DFT results

VMgO$_2$ (space group No. 166) by r2SCAN+U -> bulk modulus B 175 GPa
CdIn2GeN4 (space group I-42m) by r2SCAN+rVV10 -> bulk modulus B 154 GPa